## perovskite (SrHfO₃)_8 containing 1 Hf-site Sc and 1 O-site F, lowest-energy configuration found, zero stress, space group P1, pseudocubic axes with a ≤ b ≤ c
r²SCAN+rVV10 results
remark: not checked against measurements; includes local shifts around the defects
mean polar displacement of Hf along a: 0.001 Å
mean polar displacement of Hf along b: 0.019 Å
mean polar displacement of Hf along c: 0.004 Å
ionic polarization from formal charges: 1.5 μC/cm²

## SrHfO₃ (perovskite, 8 f.u.) with H interstitial (×2) and Sr vacancy (×1) defects, lowest-energy configuration found, zero stress, space group Pm, pseudocubic axes with a ≤ b ≤ c
LDA results
remark: not checked against measurements; includes local shifts around the defects
mean polar displacement of Hf along a: 0.050 Å
mean polar displacement of Hf along b: 0.000 Å
mean polar displacement of Hf along c: 0.013 Å
ionic polarization from formal charges: 6.8 μC/cm²